Calculated properties

With r2SCAN, we obtain for trigonal BaSr<sub>2</sub>O<sub>3</sub> (barium strontium oxide) (space group P-3m1, #164) a size of the Sr NMR quadrupolar coupling C<sub>Q</sub> of 13.6 MHz and a highest NQR transition frequency for Sr of 2.26 MHz.
With r2SCAN, we obtain for tetragonal MoNiPt<sub>2</sub> intermetallic (space group I4/mmm, #139) a size of the Ni NMR quadrupolar coupling C<sub>Q</sub> of 8.47 MHz and a highest NQR transition frequency for Ni of 4.24 MHz.
Calculations on tetragonal ScZrN<sub>2</sub> (scandium zirconium nitride) (space group P4/mmm, #123) with r2SCAN yield a size of the Zr NMR quadrupolar coupling C<sub>Q</sub> of 3.63 MHz and a highest NQR transition frequency for Zr of 1.09 MHz.
With r2SCAN, we obtain for hexagonal Ca<sub>6</sub>RuGa<sub>2</sub> intermetallic (space group P-62m, #189) a size of the Ga NMR quadrupolar coupling C<sub>Q</sub> of 32.5 MHz and a highest NQR transition frequency for Ga of 16.2 MHz.